Simulation summary

LAK predicts that Cs_K in potassium perrhenate (KReO4) [#15] (on 1 of 4 sublattice sites) (remark: doubtful: it includes the strain energy of another functional's geometry) has a substitution energy of 0.30 eV.

r2SCAN predicts that Cu substituting for Hg in HgSe [P42/mnm] (1 in 16) has a substitution energy of 0.59 eV.

HSE06 gives Al_Cd (site 2 of 6) in cadmium oxide (CdO) [#156] (on 1 of 24 sublattice sites) (remark: doubtful: it includes the strain energy of another functional's geometry) a substitution energy of -4.73 eV.

rev-vdW-DF2 predicts that Ge substituting for Al in Cu2GaAlTe4 [I-4] (1 in 4) (remark: doubtful: it includes the strain energy of another functional's geometry) has a substitution energy of 1.45 eV.

PET-OMat-S (machine-learned potential) gives Mo_W in MgWRh6 [#123] (on 1 of 4 sublattice sites) a substitution energy of 0.10 eV.

HSE06 predicts that Al substituting for Si (next to 2 Ge and 2 Si) in GeSi2 [P2/m] (1 in 16) (remark: doubtful: it includes the strain energy of another functional's geometry) has a substitution energy of 0.92 eV.

BLYP predicts that Ta_Nb (site 1 of 2) in Nb2WMo4 [#160] (on 1 of 8 sublattice sites) (remark: doubtful: it includes the strain energy of another functional's geometry) has a substitution energy of -0.14 eV.

r2SCAN predicts that Ni_Zn in Cu3Zn [#194] (on 1 of 6 sublattice sites) has a substitution energy of 0.48 eV.